r²SCAN gives a (100)-oriented KLi₂S₄V surface (space group I4̄2m) an ionization potential of 6.3 eV. r²SCAN predicts that a (010)-oriented Cu₃LiS₇Si₂Zn surface (space group Cc) has an ionization potential of 4.3 eV.